We ran DD-RSH-CAM with spin-orbit coupling on CaNaCsI3Br [Cmc2_1] and found that its calculated band-gap energy is 5.6 eV.